DFT results

With AM05, we obtain for rhombohedral PtNiTe2 (No. 160) a computed band gap of 0.00 eV.